Task: estimate the PBEsol result for N at the O position (N_O) in bixbyite In₂O₃ (Ia-3) (neutral charge state with 1 unpaired electron).
Answer: minimum nitrogen–indium separation r_min 2.14 angstrom, spring constant for stretching between nitrogen and the closest indium atom 8.1 eV/Å², separation of nitrogen from its 2nd nearest neighbouring indium atom 2.18 angstrom, k_stretch(N–In) for the 2nd closest In atom to N 6.6 eV/Å², N–In distance (3rd nearest In atom) 2.19 angstrom and N–In stretching force constant for the 3rd nearest In atom 5.8 eV/Å²